Calculated properties

With PBEsol, we obtain for Al4 P1 Sb3 (space group Pmm2, orthorhombic) an energy of formation of -0.2 eV/atom.